First-principles data

* MoNi2 [Cmcm, orthorhombic]: MS1 density of electronic states g(E) within roughly 0.2 eV on either side of the Fermi level 0.522 states/eV per atom
* Cs2GeSe4 [P-1]: mBJ calculated max. energy gap near EF 2.597 eV, calculated ε(lowest unoccupied) − ε(highest occupied) 2.597 eV
* NbAu2Ag(11-20) surface [R3m, rhombohedral], 7.3 Å film: DFT-r2SCAN calculated energy gap 0.00 eV
* Sn4Cd5PbSe2Te8 [Amm2, orthorhombic]: DFT-PBEsol average volume per atom 28.4 Å³/atom
* Zr2Ti2CrN5 [I4mm, tetragonal]: DFT-r2SCAN (remark: not the ground state) length of lattice vector a 3.120 Å, lattice parameter c 21.77 Å
* Pt5Ge2(001) surface [C2/c, monoclinic], 11.1 Å film: HISS density of electronic states g(E) within roughly 0.2 eV on either side of the Fermi level 0.371 states/eV per atom
* Rb2MgClBr3 [Immm, orthorhombic]: DFT-PBEsol average volume per atom 31.8 Å³/atom
* Y3RhZn2 [P4/mmm, tetragonal], neutral yttrium vacancy defect (Vac(Y)) (8-fold site), 24-atom cell, from the pure elements: DFT-PBEsol E_f 2.33 eV
* TiV3O8 [Pm, monoclinic]: DFT (LDA) calculated max. energy gap near EF 1.962 eV, calculated ε(lowest unoccupied) − ε(highest occupied) 0.000 eV
* Al2NP [Cm], (010) surface, 6.9 Å film: r²SCAN+D4 electron affinity χ 3.49 eV
* ordered Ta0.5Nb0.5Mo(010) surface [Cmm2, orthorhombic], 9.2 Å film: rev-vdW-DF2 (remark: doubtful: it includes the strain energy of another functional's geometry) surface energy per unit area 2.78 J/m2
* CaPdSn2 [Cmcm, orthorhombic]: PET-MAD-S 1.6 (machine-learned potential) average volume per atom 23.2 Å³/atom
* ditantalum silicide [I4/mcm, tetragonal], manganese-for-silicon substitution (Mn(Si)), 1 in 8: DFT-r2SCAN substitution energy 1.42 eV
* Mn2ZnO6 [P-31m]: PET-OMat-S (machine-learned potential) lowest q = 0 optical phonon frequency ν_opt (minus sign if imaginary) 150.2 1/cm
* AuCuIn2Te4 [I-4, tetragonal], cadmium-for-gold substitution (Cd(Au)), 1 in 5: DFT-r2SCAN (remark: doubtful) substitution energy -0.35 eV
* WFe4Zn [F-43m], neutral Fe vacancy, 24-atom cell, from the pure elements: OFR2 (remark: doubtful: it includes the strain energy of another functional's geometry) E_f 2.04 eV